Simulation summary

We ran LDA on Pb4SnS3TeSe (space group Imm2) (remark: doubtful: the cell and its end members may not have kept one structure) and found that its formation energy referenced to the Imm2 phases of Pb4SnS3Se2 and Pb4SnS3Te2 is 1.696 meV per atom.